* bare C54-TiSi2(001), surface Ti atom (bonded to 8 Si, and to Al of the adsorbate; level with the adsorbate-free surface's top heavy atom) beside reacted AlHMe2 (split into C2H6Al (on Si and Ti) and H (on Si and Ti)), coverage 0.64 per nm²: RPBE ΔSCF on r2SCAN+rVV10 geometries (remark: its lab check passed, but had no case like this; the thin slab distorts; the surface is metastable, as it has a lower form; its calibration, in a metal, may not carry over; other products may be lower) Ti 2p3/2 binding energy (referenced to the Fermi level, calibrated to one measured line) 453.94 eV